Simulation summary

1. ZrVSnSe6 (P3m1): r2SCAN+rVV10 net magnetic moment μ 0.12 μB per atom
2. YFeTl5 (I4/mmm, no. 139): GGA-PBEsol net magnetic moment μ 0.00 μB per atom
3. MgV2ZrO6 (R3), spins alternating (0001) planes: GGA-PBEsol net magnetic moment μ 0.01 μB per atom
4. Pt5Ni7 (Pmmm, no. 47): EV93 net magnetic moment μ 0.59 μB per atom
5. Ge2MnSe4 (C2/m, no. 12), spins parallel: optB86b-vdW net magnetic moment μ 0.38 μB per atom
6. Co2NiGe (P4/mmm, no. 123): HSE06 net magnetic moment μ 1.09 μB per atom
7. MnFe3Co3Pt (Pmm2, no. 25), +2.4% biaxial strain in the (010) plane: GGA-PBEsol net magnetic moment μ 1.96 μB per atom
8. TiNb2Mn3 (P4/mmm, no. 123), +3.6% uniaxial strain along [001]: GGA-PBEsol net magnetic moment μ 0.00 μB per atom